r2SCAN with a full core hole gives an O atom (of a hydroxyl; neighbours Ga at 1.83 Å (which has 4 O), In at 2.18 Å (5 O); H at 0.986 Å; 0.99 Å from the defect) at interstitial H (charge +1; as a hydroxyl; nearest metals Ga at 2.3 Å, Ga at 2.5 Å, Zn at 2.6 Å, In at 2.7 Å and Zn at 3.2 Å) in amorphous In-Ga-Zn oxide (In:Ga:Zn = 2:2:1) (remark: such values missed their lab check; a learned potential made the glass) an O K-edge XAS onset shift vs. the same atom in the defect-free structure of 1.10 eV and an O K-edge absorption centroid shift relative to the same atom without the defect of 0.82 eV.

r2SCAN+rVV10 gives a Cl atom (bonded to Zr) of intact adsorbed ZrCl4 on bare monoclinic-phase HfO2 (001) substrate (surface concentration Γ = 0.95 nm⁻²) (remark: the surface is metastable, as it has a lower form; partly dissociated, with a bond stretched by over 18%; a bond of the surface opens) a d(Cl–Zr) of 2.37 Å and a height along the surface normal, measured from the adsorbate-free slab's topmost heavy atom of 3.8 Å.

HSE06 ΔSCF on r2SCAN+rVV10 geometries predicts that a surface In atom (bonded to 3 As, and to N of the adsorbate; 0.4 Å below the adsorbate-free surface's top heavy atom) beside intact adsorbed SiMe2(NMe2)2 on bare In0.5Ga0.5As(110) (coverage 0.69 per nm²) (remark: its lab check passed, but had no case like this; the alloy is an ordered stand-in) has an In 3d5/2 core-level shift with respect to the substrate line of 0.15 eV.

r2SCAN on r2SCAN+rVV10 geometries gives a C atom (in C4H12NO3Si; bonded to 3 H and C; one of 2 alike) of the adsorbed product of the step O-SiH2(NEt2)* + O3 → O-SiH(NEt2)(OOOH)* (earlier: SiH2(NEt2)2 binds at O-H and loses NEt2 as HNEt2) on SiO2(101) (α-cristobalite, single SiOH: 4.9 nm⁻²) (surface concentration Γ = 0.61 nm⁻²) (remark: the product may have lower forms) a net Bader charge of the carbon atom in the ground state of 0.00 e, a net Bader charge of the core-ionized carbon atom, core-hole charge included of -1.10 e, an adsorbate Bader electron gain in the core-hole state (overstates charge transfer) of 0.06 and a peak-to-peak variation of the initial-state carbon 1s shift among like atoms of 0.26 eV.

RPBE predicts that Cu_3 cluster on the clean NiSi(010) surface, Pnma setting with b as the shortest lattice parameter (most stable structure found, including reactions with the surface) (remark: the same calculation in r2SCAN+rVV10 missed its lab check; may include a change of the surface itself; it reacts with the surface, and a lower structure may well be missing; the thin slab distorts; the surface is metastable, as it has a lower form) has an island binding energy per atom with respect to well-separated adatoms (> 0 if bound) of -0.09 eV.

DFT (r2SCAN) gives an O atom (bonded to 3 In and 1 Zn; 3.17 Å from the defect) at an O vacancy (charge +2; the missing O was bonded to 2 In and 1 Zn; nearest metals Zn at 2.2 Å, In at 2.3 Å, In at 2.9 Å, Ga at 3.0 Å and In at 3.6 Å) in amorphous In-Ga-Zn-O (In:Ga:Zn = 10:1:1) (remark: such values missed their lab check; a learned potential made the glass) a C_Q(¹⁷O) of -3.35 MHz and an electric-field-gradient (EFG) asymmetry η of 0.29.

G0W0@ωB97X-D3(BJ)//ωB97X-D3(BJ) predicts that gaseous W(CO)5(NCMe) (name: (acetonitrile)pentacarbonyltungsten) (remark: not checked against measurements) has an ionization energy of occupied level 1, counted from the highest, degenerate levels grouped of 7.2 eV, an ionization energy of occupied level 2, counted from the highest, degenerate levels grouped of 7.6 eV, an ionization energy of occupied level 3, counted from the highest, degenerate levels grouped of 13.3 eV, an ionization energy of occupied level 4, counted from the highest, degenerate levels grouped of 13.6 eV, an ionization energy of occupied level 5, counted from the highest, degenerate levels grouped of 13.8 eV and an ionization energy of occupied level 6, counted from the highest, degenerate levels grouped of 14.4 eV.

PW6B95-D3(BJ)//ωB97X-D3(BJ) gives the product complex of the gas-phase protolysis Ir(EtCp)(CO)2 + N2H4 → Ir(NH2NH)(CO)2 + EtCpH (singlet; EtCpH: 1-ethylcyclopentadiene) (remark: not checked against measurements) a H_rel (298 K, separated reactants as zero) of 56.5 kJ mol⁻¹.

ωB97X-D3(BJ) (ωB97X-V for some structures) predicts that an intermediate of the gas-phase ligand exchange Mo(N(CH3)2)4 + AlH3 → MoH(N(CH3)2)3 + AlH2(N(CH3)2) (singlet state, after bond formation but before bond cleavage) has an entropy change from the isolated reactants at 298 K and 1 bar of -176.8 J/(mol K).

PBE0-D3(BJ)//ωB97X-D3(BJ) gives the gas-phase dissociation Cu(acac)(NMe3) → Cu(acac) + NMe3 (acac: acetylacetonato) (remark: not checked against measurements) a BDE at 0 K of 1.27 eV.

DFT (r2SCAN) predicts that an O atom (neighbours Zn at 1.99 Å (which has 4 O), In at 2.09 Å (4 O), In at 2.18 Å (5 O), In at 2.30 Å (5 O); 2.65 Å from the defect) at an O vacancy holding one H (charge +1; as H on metal; the missing O was bonded to 4 In; nearest metals In at 1.9 Å, In at 2.4 Å, In at 2.4 Å, In at 2.8 Å and Zn at 3.5 Å) in In-Zn-O in the amorphous phase (In:Zn at. ratio 2:1) (remark: such values missed their lab check; a learned potential made the glass) has a C_Q(¹⁷O) of -2.15 MHz and an electric-field-gradient (EFG) asymmetry η of 0.66.

PBEsol on HSE06 geometries predicts that a Co atom occupying a Ti lattice site (Co_Ti) in rutile (titanium dioxide) (charge 0, spin 1/2, about C1 symmetry, nucleus: O with 3 Ti at 1.92 to 2.01 Å, 4.05 Å from the atom with the most spin) (remark: a lower, rearranged state exists) has a ¹⁷O isotropic hyperfine coupling constant of -0.29 MHz, an A_dip(¹⁷O) (A∥ = A_iso + 2A_dip) of -0.83 MHz and a ∫(ρ↑ − ρ↓) dV over the atom's Voronoi cell of 0.005 electrons.

DFT (r2SCAN) predicts that a Cr interstitial defect (Cr_i) in calcium fluoride [Fm-3m, No. 225] (minimum-energy geometry along the jump path) (remark: depends on the cell's size; not checked against measurements) has an Ω_rel for q = +1 with E_F at the valence-band maximum of 13.6 Å³ and a relaxation volume in charge state +1 with the Fermi level at the conduction band minimum of 24.4 Å³.

rev-vdW-DF2 gives solid Li(C17H35N4) (C17H35N4 has SMILES CCN(CC)CCN=C(C)C=C(C)[N-]CCN(CC)CC) (molecular crystal, space group P-1, 4 formula units per primitive cell) (remark: this method missed its lab check on differences between like compounds; this functional's sublimation energies depend on the pseudopotentials) an electronic sublimation energy (no vibrational corrections) of 134.7 kJ mol⁻¹, a sublimation enthalpy at 298 K, estimated as the static lattice energy magnitude minus 2RT of 129.7 kJ mol⁻¹, a cohesive energy of the crystal relative to unrelaxed molecules of 142.5 kJ mol⁻¹ and a molecular relaxation energy (gas-phase minimum minus isolated molecule at its crystal geometry) of -7.8 kJ mol⁻¹.

PBEsol + Landauer transport predicts that the Mn-substituted Σ5 (210)[001] STGB (Ni site) of CsCl-type NiAl (1.36 at/nm² of solute) (remark: the same calculation in r2SCAN missed its lab check on pure metals' clean boundaries; what a magnetic solute adds depends strongly on the functional; may not be converged) has an excess specific resistance relative to the clean boundary of 0.141 fΩ m², a specific resistance of 0.924 fΩ m², a mean electron reflectance of 48.6 % and an area-normalised Landauer conductance, G/A of 0.5257 ×10¹⁵ S/m².

PBEsol at r2SCAN's lattice gives a N atom occupying a C lattice site neighboring a H interstitial defect (N_C–H_i) in 3C-silicon carbide [F-43m, No. 216] (3C polytype, charge 0, C2v symmetry, local vibrational mode: the 2nd highest of 4) a harmonic frequency ω of 1409 cm⁻¹.